{"formula": "CrB-type vanadium monoboride", "case": "-0.8% strain applied along the [010] axis", "xc": "HISS", "electronic DOS in a window of about ±0.2 eV centered on the Fermi energy [states/eV per atom]": 0.189, "Fermi velocity averaged over the Fermi surface [10⁵ m/s]": 4.932, "E_strain [meV atom⁻¹]": 1.299, "uniaxial tensile stress (negative in compression) [GPa]": -6.071}
{"formula": "Ta2NbV3C3", "sg": "P3m1", "xc": "mBEEF", "remark": "doubtful: the average over energy may be far from the value at the Fermi level itself, and can even change the other way", "electronic DOS in a window of about ±0.2 eV centered on the Fermi energy [states/eV per atom]": 0.348}
{"formula": "ZnPt2In", "sg": "Pmm2, no. 25", "case": "fixed MgPt2In cell", "xc": "WC", "electronic DOS in a window of about ±0.2 eV centered on the Fermi energy [states/eV per atom]": 0.294, "Fermi velocity averaged over the Fermi surface [10⁵ m/s]": 10.07}
{"formula": "Ti5Cu", "sg": "P4/mmm, no. 123", "xc": "HSE12s", "electronic DOS in a window of about ±0.2 eV centered on the Fermi energy [states/eV per atom]": 0.727}
{"formula": "CoAuCu", "sg": "P3m1", "case": "+3% biaxial strain in the (11-20) plane, other dimensions held", "xc": "r2SCAN", "electronic DOS in a window of about ±0.2 eV centered on the Fermi energy [states/eV per atom]": 0.692, "Fermi velocity averaged over the Fermi surface [10⁵ m/s]": 4.230, "spin polarization around the Fermi energy [%]": -60.49, "largest atomic spin magnetic moment [Bohr magnetons]": 2.101, "E_strain [meV atom⁻¹]": 24.25, "average in-plane normal stress (+ tensile, − compressive) [GPa]": 8.691}
{"formula": "Ga5N3As2", "sg": "R3m, no. 160", "case": "fixed Ga5N3P2 cell", "xc": "r2SCAN", "electronic DOS in a window of about ±0.2 eV centered on the Fermi energy [states/eV per atom]": 0.047}
{"formula": "TaNb2HfC4", "sg": "P3m1, no. 156", "xc": "LDA", "electronic DOS in a window of about ±0.2 eV centered on the Fermi energy [states/eV per atom]": 0.499}
{"formula": "Ti3Mo2Rh", "sg": "P4/mmm", "xc": "PBEsol", "electronic DOS in a window of about ±0.2 eV centered on the Fermi energy [states/eV per atom]": 0.931, "G_VRH [GPa]": 49.32, "Hill Young's modulus EH [GPa]": 136.5, "elastic constant C11 [GPa]": 267.6, "elastic constant C12 [GPa]": 180.3, "elastic constant C13 [GPa]": 138.6}
{"formula": "LaNi4Ag", "sg": "F-43m, no. 216", "xc": "r2SCAN", "electronic DOS in a window of about ±0.2 eV centered on the Fermi energy [states/eV per atom]": 1.079, "G_VRH [GPa]": 49.11, "Hill Young's modulus EH [GPa]": 131.2, "elastic constant C11 [GPa]": 188.4, "elastic constant C12 [GPa]": 104.8, "elastic constant C44 [GPa]": 54.70}
{"formula": "YZn6Sb", "sg": "P4/mmm, no. 123", "case": "fixed YPd6Sb cell", "xc": "r2SCAN", "electronic DOS in a window of about ±0.2 eV centered on the Fermi energy [states/eV per atom]": 0.454}
{"formula": "TiCu2Sn", "sg": "P4/mmm, no. 123", "xc": "HSE06", "electronic DOS in a window of about ±0.2 eV centered on the Fermi energy [states/eV per atom]": 0.463, "Fermi velocity averaged over the Fermi surface [10⁵ m/s]": 4.758}
{"formula": "MgLaCuZn", "sg": "F-43m, no. 216", "xc": "HSE06", "electronic DOS in a window of about ±0.2 eV centered on the Fermi energy [states/eV per atom]": 0.405, "Fermi velocity averaged over the Fermi surface [10⁵ m/s]": 4.934}
{"formula": "Mo2RhPt", "sg": "Pmmm, no. 47", "xc": "PBEsol+SOC", "electronic DOS in a window of about ±0.2 eV centered on the Fermi energy [states/eV per atom]": 0.746, "Fermi velocity averaged over the Fermi surface [10⁵ m/s]": 4.146}
{"formula": "Mo2Al", "sg": "P63/mmc, no. 194", "xc": "PBEsol", "electronic DOS in a window of about ±0.2 eV centered on the Fermi energy [states/eV per atom]": 0.821, "directionally averaged bare plasma frequency [eV]": 4.951, "ab-plane unscreened plasma frequency [eV]": 4.941, "bare c-axis plasma frequency ωp,c [eV]": 4.972, "directionally averaged resistivity–mean free path product [10⁻¹⁶ Ω m²]": 8.855, "in-plane ρλ product [10⁻¹⁶ Ω m²]": 8.464}
{"formula": "Gd3ScO", "sg": "Pm-3m", "xc": "LDA", "remark": "not the ground state", "electronic DOS in a window of about ±0.2 eV centered on the Fermi energy [states/eV per atom]": 1.098, "spin polarization around the Fermi energy [%]": -29.73, "largest atomic spin magnetic moment [Bohr magnetons]": 6.935}
{"formula": "Ir5Ni", "sg": "P4/mmm, no. 123", "xc": "HSE06", "electronic DOS in a window of about ±0.2 eV centered on the Fermi energy [states/eV per atom]": 0.664}
{"formula": "CuPtB2", "sg": "I-4m2, no. 119", "case": "4.5 GPa", "xc": "r²SCAN-L", "electronic DOS in a window of about ±0.2 eV centered on the Fermi energy [states/eV per atom]": 0.273, "Fermi velocity averaged over the Fermi surface [10⁵ m/s]": 7.660}
{"formula": "In2BC2", "sg": "I4/mmm, no. 139", "xc": "HSE06", "electronic DOS in a window of about ±0.2 eV centered on the Fermi energy [states/eV per atom]": 0.104, "G_VRH [GPa]": 63.81, "Hill Young's modulus EH [GPa]": 162.6, "elastic constant C11 [GPa]": 215.7, "elastic constant C12 [GPa]": 65.93, "elastic constant C13 [GPa]": 36.09}
{"formula": "trigonal barium disilicide", "case": "(11-20) plane strained biaxially by -2.25%", "xc": "r2SCAN", "electronic DOS in a window of about ±0.2 eV centered on the Fermi energy [states/eV per atom]": 0.319, "Fermi velocity averaged over the Fermi surface [10⁵ m/s]": 5.721, "directionally averaged bare plasma frequency [eV]": 3.780, "E_strain [meV atom⁻¹]": 9.562, "average in-plane normal stress (+ tensile, − compressive) [GPa]": -2.710}
{"formula": "CaAuGe", "sg": "P63/mmc, no. 194", "case": "fixed CaPtGe cell", "xc": "r2SCAN", "electronic DOS in a window of about ±0.2 eV centered on the Fermi energy [states/eV per atom]": 0.717, "directionally averaged bare plasma frequency [eV]": 5.475, "ab-plane unscreened plasma frequency [eV]": 5.996, "bare c-axis plasma frequency ωp,c [eV]": 4.247, "directionally averaged resistivity–mean free path product [10⁻¹⁶ Ω m²]": 10.73, "in-plane ρλ product [10⁻¹⁶ Ω m²]": 10.23}
{"formula": "Ti5AlC2", "sg": "P-6m2, no. 187", "xc": "WC", "electronic DOS in a window of about ±0.2 eV centered on the Fermi energy [states/eV per atom]": 0.470}
{"formula": "HfTa3Ga2N2", "sg": "P3m1, no. 156", "xc": "LDA", "electronic DOS in a window of about ±0.2 eV centered on the Fermi energy [states/eV per atom]": 0.396}
{"formula": "Al4N3As", "sg": "R-3m, no. 166", "xc": "LDA", "electronic DOS in a window of about ±0.2 eV centered on the Fermi energy [states/eV per atom]": 0.135}
{"formula": "ScZr2Al", "sg": "I4/mmm, no. 139", "xc": "r²SCAN+SOC", "electronic DOS in a window of about ±0.2 eV centered on the Fermi energy [states/eV per atom]": 1.083, "Fermi velocity averaged over the Fermi surface [10⁵ m/s]": 3.324}
{"formula": "MgWRh2", "sg": "P4/mmm, no. 123", "xc": "PBEsol", "electronic DOS in a window of about ±0.2 eV centered on the Fermi energy [states/eV per atom]": 0.625, "Fermi velocity averaged over the Fermi surface [10⁵ m/s]": 5.244, "G_VRH [GPa]": 102.7, "Hill Young's modulus EH [GPa]": 258.7, "elastic constant C11 [GPa]": 367.2, "elastic constant C12 [GPa]": 88.60}
{"formula": "Ti3S5Se", "sg": "Cm, no. 8", "xc": "LDA", "electronic DOS in a window of about ±0.2 eV centered on the Fermi energy [states/eV per atom]": 0.207}
{"formula": "MoAs", "sg": "P-6m2", "case": "-1% uniaxial strain along [0001]", "xc": "r2SCAN", "electronic DOS in a window of about ±0.2 eV centered on the Fermi energy [states/eV per atom]": 0.447, "Fermi velocity averaged over the Fermi surface [10⁵ m/s]": 5.463, "directionally averaged bare plasma frequency [eV]": 4.921, "ab-plane unscreened plasma frequency [eV]": 4.670, "bare c-axis plasma frequency ωp,c [eV]": 5.388, "directionally averaged resistivity–mean free path product [10⁻¹⁶ Ω m²]": 12.71}
{"formula": "ScNb2Mn3", "sg": "P4/mmm", "xc": "LDA (VWN)", "electronic DOS in a window of about ±0.2 eV centered on the Fermi energy [states/eV per atom]": 1.082, "spin polarization around the Fermi energy [%]": -45.61, "largest atomic spin magnetic moment [Bohr magnetons]": 1.693}
{"formula": "Nb4Mo3Pt", "sg": "Pmmm, no. 47", "case": "under biaxial strain of +4.5% in the (001) plane, other dimensions fixed", "xc": "r2SCAN", "electronic DOS in a window of about ±0.2 eV centered on the Fermi energy [states/eV per atom]": 0.701, "E_strain [meV atom⁻¹]": 94.38, "average in-plane normal stress (+ tensile, − compressive) [GPa]": 18.08}
{"formula": "PbWO3", "sg": "Pm-3m, no. 221", "xc": "PBEsol", "electronic DOS in a window of about ±0.2 eV centered on the Fermi energy [states/eV per atom]": 0.403, "G_VRH [GPa]": 40.92, "Hill Young's modulus EH [GPa]": 115.6, "elastic constant C11 [GPa]": 358.2, "elastic constant C12 [GPa]": 150.6, "elastic constant C44 [GPa]": 19.37}
{"formula": "Ba3LaO4", "sg": "C2/m, no. 12", "case": "(001) plane strained biaxially by -1.5%", "xc": "LDA", "electronic DOS in a window of about ±0.2 eV centered on the Fermi energy [states/eV per atom]": 0.225}
{"formula": "diplatinum silicide", "sg": "I4/mmm, no. 139", "case": "(100) plane strained biaxially by -2.4%", "xc": "PBEsol", "electronic DOS in a window of about ±0.2 eV centered on the Fermi energy [states/eV per atom]": 0.294, "Fermi velocity averaged over the Fermi surface [10⁵ m/s]": 8.766, "E_strain [meV atom⁻¹]": 14.13, "average in-plane normal stress (+ tensile, − compressive) [GPa]": -6.173}